Calculated properties

According to SevenNet-l3i5 (machine-learned potential), NiCu (space group Pm-3m, #221) has a formation energy of 0.1 eV per atom.
According to PBEsol, In4GaPAs4 (space group R3m) (-1.2% uniaxial strain along [0001]) has a lattice constant a of 4.230 Å, a lattice constant c of 51.08 Å, a density of 5.411 g/cm³, a mean distance to the nearest neighbour of 2.543 Å, a shortest distance from P to its first shell of neighbours of 2.351 Å and a longest distance from P to its first shell of neighbours of 2.566 Å.
According to vdW-DF-cx, ordered Cd0.5Zn0.5Se (space group R3m, #160) (-1% biaxial strain in the (0001) plane) has an energy relative to the unstrained cell of 1.361 meV/atom and a mean in-plane stress, positive in tension of -0.923 GPa.
At the Tersoff (force field) level, ordered Si0.5Ge0.5 (space group R-3m, #166) (+1% biaxial strain in the (0001) plane) shows a lowest optical phonon at the zone centre (negative if imaginary) of 140.1 cm⁻¹.
At the PBE level, CsTlFBr (space group P4mm) (remark: doubtful) shows a hole mass (harmonic mean over directions) of 0.641 m_e.
At the rev-vdW-DF2 level, SbBP2 (space group P3m1, #156) shows a volume of 20 Å³ per atom.
According to PET-OMat-S+D3(BJ) (machine-learned potential), CsAuBr2Cl (space group Cm) (-1% biaxial strain in the (100) plane) has an energy relative to the unstrained cell of 0.693 meV/atom and a mean in-plane stress, positive in tension of -0.330 GPa.
According to r2SCAN, hcp Pd (space group P63/mmc, #194) has a density of states within about 0.2 eV of the Fermi level of 2.237 states/eV per atom and a mean Fermi velocity of 2.545 10⁵ m/s.
At the PBEsol level, PtCo3Ge2Si2 (space group Pm, #6) (remark: doubtful: the average over energy may be far from the value at the Fermi level itself, and can even change the other way) shows a density of states within about 0.2 eV of the Fermi level of 0.411 states/eV per atom.
According to PBEsol, In2AlP2As (space group P3m1, #156) (on the lattice of In2GaP2As) has a shear modulus (Hill average) of 33.22 GPa, a Young's modulus (Hill average) of 85.73 GPa, an elastic constant C11 of 118.8 GPa, an elastic constant C12 of 45.62 GPa and an elastic constant C13 of 38.52 GPa.
According to PET-OMat-S (machine-learned potential), LaScO3 (space group P3m1, #156) (remark: doubtful: the cell is unstable against strain in DFT) has an elastic constant C11 of 178.1 GPa, an elastic constant C12 of 132.4 GPa, an elastic constant C13 of 57.23 GPa, an elastic constant C33 of 125.5 GPa and an elastic constant C44 of 54.94 GPa.
According to PBE, Al3GaSb2As2 (space group Fmm2, #42) has a density of 4.213 g/cm³, a mean distance to the nearest neighbour of 2.559 Å, a lattice constant a of 8.455 Å, a lattice constant b of 8.465 Å, a lattice constant c of 11.98 Å and a mean distance from the Sb site to its 4 nearest neighbours of 2.657 Å.
According to PW91, Fe3Co2Pd (space group P4/mmm) (on the lattice of Fe3Co2Ni) has a density of states within about 0.2 eV of the Fermi level of 0.970 states/eV per atom, a spin polarisation near the Fermi level of -72.21 % and a largest spin moment on one atom of 2.697 μB.
According to SevenNet-0 (machine-learned potential), SnPb2SeTe2 (space group P-3m1, #164) (+2.4% uniaxial strain along [11-20]) has a volume of 33 Å³ per atom.
According to PBEsol, WMo3S3Se5 (space group P3m1, #156) (-3.6% biaxial strain in the (0001) plane) has a computed band gap of 0.3 eV.
At the PBEsol level, Sr2RuNbO6 (space group P4/mmm, #123) (at 1.5 GPa) (remark: doubtful) shows a density of states within about 0.2 eV of the Fermi level of 0.278 states/eV per atom, a spin polarisation near the Fermi level of -3.20 % and a largest spin moment on one atom of 0.416 μB.
At the HSE06 level, CsCl-type SnTe shows a computed band gap of 0.0 eV. Experimentally, SnTe (Fm-3m) has a band gap of 0.3 eV (0 K).
At the r²SCAN+D3(BJ) level, LiDyPCl (space group R3m, #160) shows a computed band gap of 0.0 eV.
According to PET-OMAD-S (machine-learned potential), Ge3Si5 (space group Cm) (+3% uniaxial strain along [100]) has a volume of 21 Å³ per atom.
According to PET-OMat-S (machine-learned potential), MgMnZnN3 (space group Cc) (-2.4% biaxial strain in the (100) plane) has an energy relative to the unstrained cell of 9.180 meV/atom and a mean in-plane stress, positive in tension of -5.148 GPa.
According to RPBE, Zr2CN (space group R-3m, #166) has a density of states within about 0.4 eV of the Fermi level of 0.257 states/eV per atom.
According to PBE+U, Ca2CrNiO5 (space group Ima2, #46) has a lattice constant a of 14.98 Å, a lattice constant b of 5.654 Å and a lattice constant c of 5.433 Å.
According to optB88-vdW, Ag2In (space group P63/mmc, #194) (at 2.5 GPa) has a volume of 19 Å³ per atom.
According to r²SCAN+D3(BJ)-ATM, LaScAl2O6 (space group P4/mmm, #123) (remark: without LO-TO splitting) has a highest zone-center phonon of 909 cm⁻¹.
According to PBE, ZrNb3O8 (space group Pmm2, #25) (remark: doubtful: it includes the strain energy of another functional's geometry) has a formation energy of -2.7 eV per atom.
According to PBEsol, Ga4NPSb2 (space group R3m, #160) (at 1 GPa) has a density of states within about 0.2 eV of the Fermi level of 0.159 states/eV per atom.
According to PET-OMat-S (machine-learned potential), MnOsPtGa (space group F-43m, #216) (remark: not the ground state) has a formation energy of -0.2 eV per atom.
According to PET-OMAD-S (machine-learned potential), Hf2TiN3 (space group C2/m, #12) (+1.2% uniaxial strain along [001]) has an energy relative to the unstrained cell of 1.722 meV/atom and a uniaxial stress, positive in tension of 4.199 GPa.
At the r2SCAN level, cubic perovskite BaTiO3 (remark: doubtful: it includes the strain energy of another functional's geometry) shows an energy relative to the Amm2 structure of 4.49 meV/atom.
According to vdW-DF-cx, Ta2VMn (space group P2/m) (-2% biaxial strain in the (001) plane) has a volume of 15 Å³ per atom.
According to PBE, TiO2(B) (space group C2/m, #12) (at 4 GPa) has a lowest optical phonon at the zone centre (negative if imaginary) of 119.6 cm⁻¹.
At the PBE level, Co2CuAl (space group P3m1, #156) shows a computed band gap of 0.0 eV.